DFT results

Within optB88-vdW//rev-vdW-DF2, the decomposition step of surface-bound cyclic CCHCHCHCH to cyclic CCCHCHCH plus adsorbed H on Al/Co-terminated CoAl(110) (remark: not checked against measurements) is found to have a reaction energy (each species adsorbed separately) of -0.42 eV. C40 TaSi2 (P6222) was studied in RPBE (remark: not checked against measurements), where its Fermi surface area summed over both spins equals 15.4 Å⁻², its mean Fermi velocity equals 4.91 ×10⁵ m/s and its density of states at the Fermi level equals 0.347 states/(eV atom). Within r2SCAN with a full core hole, an O atom (neighbours In at 1.99 Å (which has 5 O), In at 2.04 Å (6 O), In at 2.11 Å (6 O)) in amorphous In-Ga-Zn-O (In:Ga:Zn = 5:1:3) (defect-free, quenched sample 4, 1 eV broadening, energy scale calibrated to ZnO's measured peak) (remark: not checked against measurements; a learned potential made the glass) is found to have a peak cross-section of the O K-edge absorption (1st of 4 peaks) of 0.76 Mb, a peak cross-section of the O K-edge absorption (2nd of 4 peaks) of 0.89 Mb, a peak cross-section of the O K-edge absorption (3rd of 4 peaks) of 0.38 Mb and a peak cross-section of the O K-edge absorption (4th of 4 peaks) of 0.40 Mb. Y substituting for Hf paired with an O vacancy at the 180° domain wall on (010) in polar orthorhombic (Pca2₁) HfO2 (with the tetragonal pattern kept and the polar layers in register, charge +1, defect at (0, 0, 0) and (0.25, -0.25, 0.25) of the non-polar parent's cell, 3-fold O site, one defect per 53 Å² of wall, wall moving with oxygen staying in its cation tetrahedron) was studied in r2SCAN on r2SCAN+rVV10 geometries (remark: not checked against measurements; the wall slides freely from some places; uncorrected for its images' field, which can attract the wall), where its highest overall climb for the wall to pass the defect (easier direction) equals 0.712 eV and its highest overall climb for the wall to pass the defect (harder direction) equals 0.821 eV. gaseous SiH3(NSi2H6)⁻ (doublet, anion of: trisilylamine (TSA)) was studied in ωB97X-D3(BJ) (remark: the ion is at best metastable), where its Hirshfeld spin population on the disilylamido ligand equals 0.15. Within PBEsol on r2SCAN+rVV10 geometries, the anatase polymorph of TiO2 with substitution of 1 Ti by La and 1 O by Cl in every 8 formula units (lowest arrangement found, stress-free, space group Cm, the ideal anatase cell's axes a ≤ b) (remark: this method missed its lab check; the anatase cell is partly reconstructed; its symmetry isn't settled) is found to have an optical permittivity along a of 6.04, an optical permittivity along b of 5.42 and an optical permittivity along c of 5.52. Pca2₁ Hf0.5Zr0.5O2 with 3.12% Ti on the cation sites (stress-free, one quasi-random Zr16Hf15TiO64 cell, uniform polarization reversal with the polar and spacer layers swapping roles) was studied in r2SCAN+rVV10 (remark: not checked against measurements; another path to the same state is lower), where its switching barrier equals 88.6 meV per formula unit. An In atom (bonded to 6 O; 3.64 Å from the defect) at interstitial H (charge -1; as H on metal; nearest metals In at 1.8 Å, In at 2.0 Å, Ga at 2.8 Å, Zn at 3.3 Å and Zn at 3.4 Å) in amorphous In-Ga-Zn-O (In:Ga:Zn = 4:2:3) was studied in r²SCAN (remark: such values missed their lab check, which had only other elements; a learned potential made the glass; usually not the lowest form at this charge; includes a lasting rearrangement of the glass; the sign means little, as η is near 1), where its quadrupole coupling C_Q of ¹¹⁵In equals 135 MHz and its field-gradient asymmetry η equals 0.96. Within LC-ωPBE-D3(BJ)/SMD//B3LYP-D4, the aqueous cleavage of the Ge-N bond of Ge(OH)3-NHGeH3 (a cluster model of germanium oxynitride) by HCl (3 further explicit waters, etchant at 1 mol/L, its parts already together, associative path) (remark: this method missed its lab check) is found to have a Gibbs energy barrier at 25 °C (largest rise from the reactants or any minimum reached first) of 39.2 kJ/mol and a log10 of the Eyring rate per bond in s⁻¹ (25 °C, 1 mol/L of preassociated etchant) of 5.9. Within LAK ΔSCF on r2SCAN geometries, an O atom (neighbours Ga at 1.84 Å (which has 4 O), Ga at 1.86 Å (4 O), In at 2.27 Å (5 O)) in amorphous In-Ga-Zn-O (In:Ga:Zn = 2:2:1) (defect-free, quenched sample 6) (remark: not checked against measurements; a learned potential made the glass) is found to have a core-level O 1s binding-energy shift (relative to its element's mean in the defect-free film) of 0.24 eV. the aqueous etch step in which water, assisted by NH3, cleaves the Si-Si bond of the Si cluster model Si(OH)3-SiH3 (3 further explicit waters, etchant at 1 mol/L, associative path) was studied in ωB97M-V/SMD//B3LYP-D4 (remark: this method missed its lab check), where its electronic energy of the product complex relative to the separated reactants equals -150.4 kJ/mol. a freestanding Hf0.5Zr0.5O2 membrane with (010) faces and 4 cation layers, derived from the centrosymmetric Pbcn polymorph (indexed on a 4.9 × 5.7 × 5.2 Å cell, Hf and Zr in alternate planes, bare) was studied in r2SCAN+rVV10 (remark: not checked against measurements), where its spacing between cation layers 1 and 2 (counted from the face with the higher vacuum level) equals 2.791 Å, its spacing between cation layers 2 and 3 (counted from the face with the higher vacuum level) equals 2.824 Å and its spacing between cation layers 3 and 4 (counted from the face with the higher vacuum level) equals 2.770 Å.